Sc3Ni2Cu (space group P-3m1), -1.6% biaxial strain in the (0001) plane / vdW-DF3-opt1 / DOS near E$_{F}$ (about ±0.4 eV): 0.720 states/eV per atom
Bi$_{2}$In$_{3}$AgAu$_{3}$ (space group C222$_{1}$), lattice parameters set to Au$_{3}$AgIn$_{3}$Sb$_{2}$ values / PBEsol / DOS near E$_{F}$ (about ±0.4 eV): 0.347 states/eV per atom
Co$_{8}$WMoTa$_{2}$ (space group P$\bar{4}$m2) / AM05 / DOS near E$_{F}$ (about ±0.4 eV): 1.619 states/eV per atom
BiSnIn (space group Pnma) / OFR2 / DOS near E$_{F}$ (about ±0.4 eV): 0.542 states/eV per atom
La3InN2 (space group P63/mmc) / PBEsol / DOS near E$_{F}$ (about ±0.4 eV): 0.647 states/eV per atom
Ni$_{2}$WTiSi$_{2}$ (space group P2$_{1}$/m), at a pressure of 10 GPa / LDA / DOS near E$_{F}$ (about ±0.4 eV): 0.608 states/eV per atom
MgMnCoPt (space group P-42m), +2% biaxial strain in the (100) plane, other dimensions held / HSE06 / DOS near E$_{F}$ (about ±0.4 eV): 0.384 states/eV per atom / spin polarization near E$_{F}$: -34.09 % / largest atomic spin magnetic moment: 4.310 Bohr magnetons / strain energy: 8.027 meV per atom / average in-plane normal stress (+ tensile, − compressive): 4.031 GPa
Cr$_{3}$Te$_{2}$Se$_{2}$ (space group C2/m), opposite spins on successive (010) layers / PBEsol / DOS near E$_{F}$ (about ±0.4 eV): 0.532 states/eV per atom / largest atomic spin magnetic moment: 2.861 Bohr magnetons / energy referenced to the state obtained from a ferromagnetic (FM) initial guess: -65.13 meV per Cr atom
AuNiCr$_{2}$ (space group P4/mmm), uniaxially strained by +2.4% along [110], zero transverse strain / PBEsol / DOS near E$_{F}$ (about ±0.4 eV): 1.097 states/eV per atom / largest atomic spin magnetic moment: 2.200 Bohr magnetons / strain energy: 7.337 meV per atom / uniaxial stress (tension positive): 7.314 GPa
In5GaAl2Sb8 (space group Cm) / PBEsol / DOS near E$_{F}$ (about ±0.4 eV): 0.377 states/eV per atom
Ir$_{3}$Fe (space group Pm$\bar{3}$m), -0.8% axial strain in the [001] direction / PBEsol / DOS near E$_{F}$ (about ±0.4 eV): 1.103 states/eV per atom / largest atomic spin magnetic moment: 2.231 Bohr magnetons / magnetocrystalline anisotropy per atom (positive favours an easy axis over an easy plane): -1.372 meV per atom / MAE density (easy axis if positive): -16.47 MJ/m³ / orbital moment of the most magnetic element: 0.101 Bohr magnetons / strain energy: 1.084 meV per atom
Sn$_{2}$CdS$_{3}$ (space group I4/mmm), atomic ordering with I4mm symmetry / r²SCAN+rVV10 / DOS near E$_{F}$ (about ±0.4 eV): 0.063 states/eV per atom / total energy with respect to the I4/mmm-ordered phase: 0.000 meV per atom
In$_{3}$GaZn$_{2}$Ba$_{6}$ (space group Immm) / PBEsol / DOS near E$_{F}$ (about ±0.4 eV): 0.743 states/eV per atom
As$_{9}$Se$_{4}$S$_{2}$ (space group P$\bar{1}$) / r²SCAN+rVV10 / DOS near E$_{F}$ (about ±0.4 eV): 0.304 states/eV per atom
ZrSn2Se6 (space group P-31c) / LDA / DOS near E$_{F}$ (about ±0.4 eV): 0.376 states/eV per atom
ZrTaFe3Co (space group R3m) / r2SCAN (remark: doubtful) / DOS near E$_{F}$ (about ±0.4 eV): 0.788 states/eV per atom / largest atomic spin magnetic moment: 2.228 Bohr magnetons
CrFeTa2 (space group No. 131) / r2SCAN / DOS near E$_{F}$ (about ±0.4 eV): 0.689 states/eV per atom / spin polarization near E$_{F}$: 6.36 % / largest atomic spin magnetic moment: 1.429 Bohr magnetons / total energy with respect to the Fm$\bar{3}$m-ordered phase: -2.460 meV per atom
Ga$_{4}$Fe (space group P4/mmm) / PBEsol+SOC / DOS near E$_{F}$ (about ±0.4 eV): 0.620 states/eV per atom / largest atomic spin magnetic moment: 1.417 Bohr magnetons / maximum absolute site-resolved orbital moment m$_{orb}$: 0.054 Bohr magnetons
SnTi$_{2}$ZrSe$_{8}$ (space group P2) / rev-vdW-DF2 / DOS near E$_{F}$ (about ±0.4 eV): 0.328 states/eV per atom
Ga$_{5}$In$_{3}$C$_{6}$ (space group Pm) / mTASK / DOS near E$_{F}$ (about ±0.4 eV): 0.044 states/eV per atom
Pt$_{3}$SeS$_{3}$Te$_{2}$ (space group P3m1), P3m1 ordering, 0% unlike pairs / r²SCAN+D3(BJ) / DOS near E$_{F}$ (about ±0.4 eV): 0.260 states/eV per atom / energy per atom referenced to the P3m1-ordered phase with 33% unlike pairs: 6.797 meV per atom
Ni$_{5}$Co$_{5}$Fe$_{2}$ (space group C2/m), (010)-plane biaxial strain: +1% / r2SCAN / DOS near E$_{F}$ (about ±0.4 eV): 0.814 states/eV per atom / spin polarization near E$_{F}$: -67.06 % / largest atomic spin magnetic moment: 3.006 Bohr magnetons
Pt$_{2}$Ta$_{2}$HfS$_{10}$ (space group C2/m) / MS1 / DOS near E$_{F}$ (about ±0.4 eV): 0.279 states/eV per atom
Fe$_{8}$V$_{3}$Mg (space group R3m) / r²SCAN-L (remark: doubtful) / DOS near E$_{F}$ (about ±0.4 eV): 1.010 states/eV per atom / spin polarization near E$_{F}$: -0.26 % / largest atomic spin magnetic moment: 2.181 Bohr magnetons
Mg$_{2}$Ni$_{3}$Y$_{3}$N$_{2}$ (space group R$\bar{3}$m) / r2SCAN / DOS near E$_{F}$ (about ±0.4 eV): 0.483 states/eV per atom
Mo2VSnSe8 (space group P3m1) / TM / DOS near E$_{F}$ (about ±0.4 eV): 0.589 states/eV per atom / spin polarization near E$_{F}$: 23.96 % / largest atomic spin magnetic moment: 1.278 Bohr magnetons
Sn$_{6}$S$_{5}$ (space group C2/m), +1.6% axial strain in the [001] direction / revTPSS / DOS near E$_{F}$ (about ±0.4 eV): 0.283 states/eV per atom / strain energy: 0.561 meV per atom / uniaxial stress (tension positive): 0.478 GPa
GaAlHgNi$_{3}$ (space group Pmmm), +1% (001) biaxial strain, out-of-plane dimension fixed / r2SCAN / DOS near E$_{F}$ (about ±0.4 eV): 0.469 states/eV per atom / strain energy: 2.564 meV per atom / average in-plane normal stress (+ tensile, − compressive): 3.325 GPa
C12H10AgN12 (space group No. 2) / rVV10 / DOS near E$_{F}$ (about ±0.4 eV): 0.082 states/eV per atom
Co$_{8}$WTiTa$_{2}$ (space group P$\bar{4}$m2), at a pressure of 4 GPa / LAK (remark: doubtful) / DOS near E$_{F}$ (about ±0.4 eV): 0.891 states/eV per atom / spin polarization near E$_{F}$: -5.00 % / largest atomic spin magnetic moment: 1.689 Bohr magnetons
Au$_{2}$V (space group Cmcm), (001)-plane biaxial strain: -1.5% / HSE06 / DOS near E$_{F}$ (about ±0.4 eV): 0.300 states/eV per atom / largest atomic spin magnetic moment: 2.354 Bohr magnetons
Mo$_{3}$Mg$_{2}$O$_{8}$ (space group C2/m) / r²SCAN+D3(BJ)-ATM / DOS near E$_{F}$ (about ±0.4 eV): 0.265 states/eV per atom